[DFT (PBEsol)] Ta (Im-3m), Ar on Ta's site at the ⟨100⟩ edge dislocation, Burgers vector ⟨100⟩, line along ⟨011⟩, glide plane (011), one defect per 9.3 Å of line: shortest bond length of Ar at the dislocation core = 2.72 Å, Löwdin Q(Ar), core site = 0.36 e, separation between the most favourable binding site and the centre of the dislocation core = 1.9 Å, ΔV/V (Voronoi) of its most favorable site in the clean core = 23.6 %